Computed values

cubic CuSe2 (space group Pa-3), (001) surface plane, t_film = 12.1 Å by PBE => density of states within about 0.2 eV of the Fermi energy 0.567 states/eV per atom
InAu2Sc, thin (110)-oriented layer, t ≈ 7 Å, outermost Au atoms replaced with Pd by r²SCAN (remark: doubtful) => density of states within about 0.2 eV of the Fermi energy 0.510 states/eV per atom
MnFeCo (space group I4mm) by PBEsol => density of states within about 0.2 eV of the Fermi energy 1.211 states/eV per atom, average electron speed at the Fermi level 2.767 10⁵ m/s, degree of spin polarisation around E_F 28.61 %, G_Hill 93.73 GPa, Hill-averaged Young's modulus 233.7 GPa, c11 231.9 GPa
rhombohedral Sn2CGe (space group R3m) by LDA => density of states within about 0.2 eV of the Fermi energy 0.185 states/eV per atom
hcp Pb (space group P63/mmc), (0001) surface, 8.8 Å film by PBE => density of states within about 0.2 eV of the Fermi energy 0.953 states/eV per atom
hexagonal WZrN2 (space group P-6m2), (11-20) surface plane, t_film = 5.5 Å by r²SCAN => density of states within about 0.2 eV of the Fermi energy 0.192 states/eV per atom
rhombohedral Al4CoRu (space group R-3m) by MS2 => density of states within about 0.2 eV of the Fermi energy 0.509 states/eV per atom
orthorhombic IrTiO4 (space group Cmmm), (010) surface plane, t_film = 13.0 Å by PBE => density of states within about 0.2 eV of the Fermi energy 0.504 states/eV per atom
orthorhombic TiGeSi (space group Imm2), (010) surface plane, t_film = 8.7 Å by r²SCAN => density of states within about 0.2 eV of the Fermi energy 0.391 states/eV per atom
Ni2Au3Al3 (space group P4mm), (110) surface, 9.2 Å film by PBEsol (remark: doubtful) => density of states within about 0.2 eV of the Fermi energy 0.440 states/eV per atom
orthorhombic IrMn2Mg (space group Ama2), (100) surface plane, t_film = 4.5 Å by PBE (remark: not the ground state) => density of states within about 0.2 eV of the Fermi energy 0.946 states/eV per atom, degree of spin polarisation around E_F -38.90 %, largest on-site spin moment 3.797 μ_B
CsCl-type AlNi, (110) surface plane, t_film = 4.0 Å by PBEsol => density of states within about 0.2 eV of the Fermi energy 0.755 states/eV per atom
trigonal WSiC2 (space group P3m1) by PBEsol => density of states within about 0.2 eV of the Fermi energy 0.269 states/eV per atom, average electron speed at the Fermi level 4.605 10⁵ m/s, G_Hill 110.8 GPa, Hill-averaged Young's modulus 287.1 GPa, c11 412.3 GPa, c12 136.5 GPa
monoclinic MgSb2 (space group P21/m), (001) surface plane, t_film = 8.4 Å by PBE => density of states within about 0.2 eV of the Fermi energy 0.386 states/eV per atom
tetragonal Al2Co (space group I4/mmm), (001) surface plane, t_film = 12.4 Å by PBE => density of states within about 0.2 eV of the Fermi energy 0.782 states/eV per atom
L12 Tl3La (space group Pm-3m), (111) surface plane, t_film = 11.1 Å by PBEsol => density of states within about 0.2 eV of the Fermi energy 0.712 states/eV per atom
tetragonal NiCoVSi6 (space group I4mm), (100) surface plane, t_film = 5.4 Å by r²SCAN (remark: doubtful: the cell's symmetry or starting geometry may have kept it from a lower structure) => density of states within about 0.2 eV of the Fermi energy 0.557 states/eV per atom
monoclinic SnTiSe4 (space group C2/m), atomically thin sheet, 2 layers thick by rev-vdW-DF2 => density of states within about 0.2 eV of the Fermi energy 0.264 states/eV per atom
VSnSe4 (space group P2/m), sheet, 2 layers by LDA => density of states within about 0.2 eV of the Fermi energy 0.493 states/eV per atom, degree of spin polarisation around E_F 34.27 %, largest on-site spin moment 0.818 μ_B
orthorhombic TaTiSi4 (space group F222), (110) surface plane, t_film = 8.3 Å by PBEsol => density of states within about 0.2 eV of the Fermi energy 0.544 states/eV per atom
hexagonal Re2C (space group P63/mmc), (10-10) surface plane, t_film = 5.0 Å by r²SCAN => density of states within about 0.2 eV of the Fermi energy 0.632 states/eV per atom
NbTa2N3, thin (10-10)-oriented layer, film thickness ~14 Å, plane indexed on the ordered lattice, P replacing the outermost N atoms by RPBE => density of states within about 0.2 eV of the Fermi energy 0.344 states/eV per atom
monoclinic PtSnSe4 (space group C2/m) by LDA => density of states within about 0.2 eV of the Fermi energy 0.154 states/eV per atom
Al, thin (110)-oriented layer, thickness: approx. 10 Å by PBE => density of states within about 0.2 eV of the Fermi energy 0.513 states/eV per atom
rhombohedral ordered SnSi1.5Ge1.5C (space group R3m) by vdW-DF-C09 => density of states within about 0.2 eV of the Fermi energy 0.185 states/eV per atom
trigonal VNbN2 (space group P3m1) by WC => density of states within about 0.2 eV of the Fermi energy 0.514 states/eV per atom, average electron speed at the Fermi level 2.784 10⁵ m/s
rhombohedral Si2CGe (space group R3m), (11-20) surface plane, t_film = 10.0 Å by PBE+D3(BJ) (remark: doubtful) => density of states within about 0.2 eV of the Fermi energy 0.320 states/eV per atom
orthorhombic NiTiSi2 (space group Pmmn) by PBE => density of states within about 0.2 eV of the Fermi energy 0.342 states/eV per atom
CaF2-type NiSi2, (110) surface plane, t_film = 13.5 Å by revPBE => density of states within about 0.2 eV of the Fermi energy 0.298 states/eV per atom
C16 RhZr2, (101) surface plane, t_film = 10.5 Å by r²SCAN => density of states within about 0.2 eV of the Fermi energy 1.205 states/eV per atom
L10 ZnPt (space group P4/mmm), (110) surface plane, t_film = 6.1 Å by revPBE => density of states within about 0.2 eV of the Fermi energy 0.374 states/eV per atom
tetragonal PdK2F4 (space group I4/mmm), (001) surface plane, t_film = 6.4 Å by PBEsol (remark: doubtful) => density of states within about 0.2 eV of the Fermi energy 0.225 states/eV per atom